Task: estimate the r2SCAN+U and HSE06 result for Ba2Fe4O11Sm2 (space group Cmmm, No. 65).
Answer: wavenumber of the most intense infrared band 302 1/cm, band strength A of the most intense IR absorption 2572 km/mol, sum of IR intensities 18676 km/mol and maximum polar-mode LO frequency ωLO 762 1/cm

Q: What does r2SCAN meta-GGA give for AsHO5SrZn (space group P212121, No. 19)?
A: The wavenumber of the most intense infrared band is 3490 1/cm, the band strength A of the most intense IR absorption is 1107 km/mol, the sum of IR intensities is 5419 km/mol and the maximum polar-mode LO frequency ωLO is 3514 1/cm.

Task: estimate the r2SCAN meta-GGA result for Ba3Y(BO3)3 (space group R-3).
Answer: wavenumber of the most intense infrared band 1181 1/cm, band strength A of the most intense IR absorption 3746 km/mol, sum of IR intensities 12560 km/mol and maximum polar-mode LO frequency ωLO 1315 1/cm

Q: What does r2SCAN+U and HSE06 give for Dy2Mo2O7 (space group I41/a)?
A: The wavenumber of the most intense infrared band is 380 1/cm, the band strength A of the most intense IR absorption is 2969 km/mol, the sum of IR intensities is 12850 km/mol and the maximum polar-mode LO frequency ωLO is 684 1/cm.

Task: estimate the r2SCAN+rVV10 and r2SCAN result for Cr2Ta2O11 (space group R-3m).
Answer: wavenumber of the most intense infrared band 796 1/cm, band strength A of the most intense IR absorption 8894 km/mol, sum of IR intensities 28496 km/mol and maximum polar-mode LO frequency ωLO 1102 1/cm

Q: What does r2SCAN meta-GGA give for thallium indium sulfide (space group R-3m, No. 166)?
A: The wavenumber of the most intense infrared band is 170 1/cm, the band strength A of the most intense IR absorption is 1389 km/mol, the sum of IR intensities is 2312 km/mol and the maximum polar-mode LO frequency ωLO is 285 1/cm.

Task: estimate the r2SCAN+rVV10 and PBEsol+U result for manganese selenophosphate (space group R-3, No. 148).
Answer: wavenumber of the most intense infrared band 435 1/cm, band strength A of the most intense IR absorption 559 km/mol, sum of IR intensities 1007 km/mol and maximum polar-mode LO frequency ωLO 451 1/cm

Q: What does r2SCAN meta-GGA give for AlGeLi (space group F-43m, No. 216)?
A: The wavenumber of the most intense infrared band is 299 1/cm, the band strength A of the most intense IR absorption is 898 km/mol, the sum of IR intensities is 989 km/mol and the maximum polar-mode LO frequency ωLO is 354 1/cm.

Task: estimate the r2SCAN+U and HSE06 result for O9S3V (space group Cc, No. 9).
Answer: wavenumber of the most intense infrared band 1166 1/cm, band strength A of the most intense IR absorption 3127 km/mol, sum of IR intensities 11849 km/mol and maximum polar-mode LO frequency ωLO 1386 1/cm

Q: What does r2SCAN+U+rVV10 and HSE06 give for NH4FePO4·H2O (space group Pc)?
A: The wavenumber of the most intense infrared band is 2982 1/cm, the band strength A of the most intense IR absorption is 1698 km/mol, the sum of IR intensities is 12725 km/mol and the maximum polar-mode LO frequency ωLO is 3568 1/cm.

Q: What does r2SCAN meta-GGA give for BaMoO3(SeO3) (space group P21/c)?
A: The wavenumber of the most intense infrared band is 668 1/cm, the band strength A of the most intense IR absorption is 1159 km/mol, the sum of IR intensities is 6438 km/mol and the maximum polar-mode LO frequency ωLO is 919 1/cm.

Q: What does r2SCAN meta-GGA give for Cu2MgS2Se2Si (space group Fmm2, No. 42)?
A: The wavenumber of the most intense infrared band is 462 1/cm, the band strength A of the most intense IR absorption is 631 km/mol, the sum of IR intensities is 2280 km/mol and the maximum polar-mode LO frequency ωLO is 494 1/cm.

Task: estimate the r2SCAN+U and HSE06 result for erythrosiderite (K2FeCl5·H2O).
Answer: wavenumber of the most intense infrared band 3492 1/cm, band strength A of the most intense IR absorption 3042 km/mol, sum of IR intensities 6569 km/mol and maximum polar-mode LO frequency ωLO 3524 1/cm

Q: What does r2SCAN meta-GGA give for ZnTe6O13 (space group R-3)?
A: The wavenumber of the most intense infrared band is 303 1/cm, the band strength A of the most intense IR absorption is 2921 km/mol, the sum of IR intensities is 19986 km/mol and the maximum polar-mode LO frequency ωLO is 789 1/cm.

Q: What does r2SCAN meta-GGA give for AsGaOSr (space group P63mc, No. 186)?
A: The wavenumber of the most intense infrared band is 324 1/cm, the band strength A of the most intense IR absorption is 778 km/mol, the sum of IR intensities is 2004 km/mol and the maximum polar-mode LO frequency ωLO is 644 1/cm.

Q: What does r2SCAN meta-GGA give for CuGaO8S2 (space group C2/m, No. 12)?
A: The wavenumber of the most intense infrared band is 1058 1/cm, the band strength A of the most intense IR absorption is 2411 km/mol, the sum of IR intensities is 8182 km/mol and the maximum polar-mode LO frequency ωLO is 1271 1/cm.